When unstrained Co (close-packed cubic, Fm-3m) is measured, the saturation moment per atom is 1.7 μB. When Co (Fm-3m) (-0.5% biaxial strain in the (110) plane) is calculated with PBEsol, the net magnetization is 1.66 μ_B/atom.

Measurements on PtFe3 (Pm-3m) find a saturation moment per atom of 2.24 μB (Cu3Au type, 0 K, ordered state). When L12 PtFe₃ is calculated with WC, the net magnetization is 2.11 μ_B/atom.

We ran PBEsol on TiPtSe₂Te₂ (P3̄m1) (at a pressure of 4 GPa) and found that its net magnetization is 0.00 μ_B/atom.

We ran r2SCAN on EuPd₂Sn₂ (P4/nmm) and found that its net magnetization is 1.39 μ_B/atom.

We ran PBE on IrCo (R3̄m) (biaxial ε∥ = -2.4%, (0001) plane) and found that its net magnetization is 0.00 μ_B/atom.

In experiments on unstrained FePt3 (disordered, Fm-3m), the saturation moment per atom is 1 μB (disordered by plastic deformation, 24.9 at.% Fe). We ran PBEsol on FePt₃ (P4/mmm) (uniaxial [001] strain of -0.8%) and found that its net magnetization is 0.00 μ_B/atom.

We ran PW91 on Mn₂Co₃Au₃ (P4̄m2) and found that its net magnetization is 1.49 μ_B/atom.

When Sr3FeNb2O9 (P-3m1) is calculated with PBE+U, the net magnetization is 0.27 μ_B/atom.